Computed values

Crystal; Space group; System; observed; Theory; Result
Pd2Co3In3; P-62m; on the lattice of Pd2Au3In3; -; rev-vdW-DF2; calculated bandgap energy 0.00 eV
Pd₄NiCuSn₂ intermetallic; Pmmm, orthorhombic; +4.5% shear strain between [010] and [001]; -; MACE-MPA-0 (machine-learned potential); lowest optical phonon frequency at Γ (imaginary shown as negative) 75.61 cm⁻¹
Nb₆FePd intermetallic; Pm3̄, cubic; -; -; GGA-PBEsol; "density of states N(E) averaged over approximately EF ± 0.2 eV 0.825 states/eV per atom; G_VRH 85.07 GPa; E_Hill 224.7 GPa; elastic constant C11 394.2 GPa; elastic constant C12 116.6 GPa; elastic constant C44 60.61 GPa"
HfV6Mn2; C2/m; -; -; r2SCAN meta-GGA; bulk modulus B 196 GPa
Ge₃Bi₂Te₆; R3̄m, rhombohedral; +5.4% shear strain between [1-100] and [0001]; unstrained Ge3Bi2Te6 (R-3m): band gap 0.24 eV (0 K); rev-vdW-DF2; calculated bandgap energy 0.54 eV
ordered EuRhAl₄Si₀.₅Ge₁.₅; I4mm, tetragonal; -; -; MACE-MPA-0 (machine-learned potential); average volume per atom 18.6 A^3/atom
Ba2YZrO6; C2/m; +2.25% biaxial strain in the (010) plane; -; r2SCAN meta-GGA; "lattice parameter a 10.76 angstrom; lattice parameter b 5.964 angstrom; lattice constant c 6.247 angstrom; density 5.598 g/cm³; ⟨dNN⟩ 2.265 angstrom; distance from zirconium to the closest atom in its first coordination shell 2.101 angstrom"
PtCu₆ intermetallic; R3̄, rhombohedral; -; -; HSE06 hybrid DFT; average volume per atom 12.5 A^3/atom